When an interstitial Ag in OSG (SiCOH) (a quarter of bridging linkages CH$_{2}$) (cell average, taking the minimum-energy configuration from each cell) is calculated with HSE06 on r2SCAN geometries (remark: not checked against measurements; the glass is a bond-switching model), the transition level above valence band (+1/0) is 3.63 eV and the transition level above valence band (0/-1) is 4.19 eV.
When C on N's site next to C on N's site in β-Si3N4 [P63/m] (in its lowest form at each charge) is calculated with HSE (remark: the pair may not be bound; its two charges lie on unlike sites or axes; not checked against measurements), the transition level above valence band (0/-2) is 3.39 eV, the pressure coefficient of the transition level's height above the valence band (0/-2) is 11 meV/GPa and the pressure coefficient of the transition level's depth below the conduction band (0/-2) is 3 meV/GPa.
When the Zn–Pt complex (ZnSi–PtSi) in Si (lowest-energy structure taken separately for each charge) is calculated with r²SCAN, the transition level above valence band (0/-1) is 0.75 eV, the pressure coefficient of the transition level's height above the valence band (0/-1) is 9 meV/GPa and the pressure coefficient of the transition level's depth below the conduction band (0/-1) is -27 meV/GPa.
We ran G0W0@r2SCAN + r2SCAN+rVV10 relaxation energies on interstitial Ni (Ni$_{i}$) in γ-InSe (remark: a lower state may be missing; less sure for a partly filled d or f shell; not converged with the cell's size; not checked against measurements) and found that its transition level above valence band (+1/0) is 0.55 eV.
We ran HSE on W incorporated on the Sb sublattice (WSb) in orthorhombic Sb$_{2}$Se$_{3}$ [Pnma, orthorhombic] (Wyckoff position 4c, coordinated by 5 Se at an average distance of 2.84 Å) (remark: spin-orbit coupling matters here, and is left out; less sure for a partly filled d or f shell; a charge may not be stable) and found that its transition level above valence band (-1/-2) is 1.28 eV and its transition level below conduction band (-1/-2) is 0.16 eV.
When Li incorporated on the Zn sublattice (LiZn) in Zn$_{4}$SeS$_{3}$ [P-43m, cubic] (ordered alloy) is calculated with r2SCAN with HSE06 band edges + a polaron self-interaction correction (remark: may be too deep; the host's gap may be too narrow; this method missed its lab check), the transition level above valence band (0/-1) is 0.36 eV and the transition level below conduction band (0/-1) is 2.67 eV.
When Ba on Al's site in MgAl2O4 spinel [Fd-3m] is calculated with HSE (remark: a lower state may be missing; the host's gap may be too narrow; not checked against measurements), the transition level above valence band (+2/+1) is 0.31 eV, the transition level below conduction band (+2/+1) is 6.87 eV, the transition level above valence band (+1/0) is 1.07 eV, the transition level below conduction band (+1/0) is 6.11 eV, the transition level above valence band (0/-1) is 1.59 eV and the transition level below conduction band (0/-1) is 5.59 eV.
When the Y–N complex (YHf–NO) in HfO$_{2}$ [Pca2$_{1}$, orthorhombic] (lowest-energy structure taken separately for each charge) is calculated with r²SCAN (remark: not checked against measurements), the transition level above valence band (+1/0) is 1.19 eV, the pressure coefficient of the transition level's height above the valence band (+1/0) is -7 meV/GPa and the pressure coefficient of the transition level's depth below the conduction band (+1/0) is 18 meV/GPa.
When OH on S's site in free-standing monolayer PdS2 (pentagonal) is calculated with r2SCAN+rVV10+SOC (remark: such values missed their lab check), the transition level above valence band (+1/0) is -0.22 eV, the transition level below conduction band (+1/0) is 1.64 eV, the transition level relative to the vacuum level (+1/0) is -5.97 eV, the transition level above valence band (0/-1) is 0.92 eV, the transition level below conduction band (0/-1) is 0.49 eV and the transition level relative to the vacuum level (0/-1) is -4.82 eV.
When the N–Al complex (NGe–AlGe) in Ge (spin magnetic moments of 0 and 1 μB in charge states 0 and -1, respectively) is calculated with HISS (remark: one charge is never the lowest (negative U); this method missed its lab check), the transition level above valence band (0/-1) is 0.64 eV and the transition level below conduction band (0/-1) is 0.42 eV.
When the O–O complex (O$_{i}$–O$_{i}$) in InGaZnO$_{4}$ [P2/m, monoclinic] (cation-ordered structure, total magnetic moment 0 μB for q = 0 and 1 μB for q = -1, metastable configuration at q = 0) is calculated with DD-r2SCAN (remark: it has rearranged away from the named sites; one charge is never the lowest (negative U); the pair isn't bound at some charges), the transition level above valence band (0/-1) is 2.69 eV and the transition level below conduction band (0/-1) is 1.40 eV.
We ran G0W0@r2SCAN + r2SCAN relaxation energies on interstitial Ni (Ni$_{i}$) in rhombohedral LaAlO$_{3}$ (remark: not converged with the cell's size; a lower state may be missing; less sure for a partly filled d or f shell; r2SCAN misplaces the host's 4f levels; the carriers may be the host's own; a charge may not be stable; the host's gap may be too narrow; not checked against measurements) and found that its transition level above valence band (+3/+2) is 0.02 eV.
We ran DD-RSH-CAM on Bi on Mo's site in 3R-MoS2 [R3m] (remark: spin-orbit coupling matters here, and is left out; a charge may not be stable; this method missed its lab check) and found that its transition level above valence band (-1/-2) is 1.10 eV and its transition level below conduction band (-1/-2) is 0.22 eV.
We ran HSE on K on B's site in BN [F-43m] (remark: not converged with the cell's size; the host's gap may be too narrow) and found that its transition level above valence band (+2/+1) is 0.84 eV, its transition level below conduction band (+2/+1) is 4.95 eV, its transition level above valence band (+1/0) is 1.68 eV, its transition level below conduction band (+1/0) is 4.11 eV, its transition level above valence band (0/-1) is 2.10 eV and its transition level below conduction band (0/-1) is 3.69 eV.
When the F–Ga complex (F$_{i}$–Ga$_{Zr}$) in monoclinic ZrO$_{2}$ [P2$_{1}$/c, monoclinic] (lowest-energy structure taken separately for each charge) is calculated with DD-r2SCAN (remark: not checked against measurements), the transition level above valence band (0/-2) is 2.34 eV, the pressure coefficient of the transition level's height above the valence band (0/-2) is -23 meV/GPa and the pressure coefficient of the transition level's depth below the conduction band (0/-2) is 25 meV/GPa.
We ran HISS on the H–Ge complex (H$_{i}$–Ge$_{Si}$) in α-quartz SiO$_{2}$ (spin magnetic moments of 0 and 1 μB in charge states +1 and 0, respectively) (remark: it has rearranged away from the named sites; one charge is never the lowest (negative U); this method missed its lab check) and found that its transition level above valence band (+1/0) is 5.80 eV and its transition level below conduction band (+1/0) is 3.17 eV.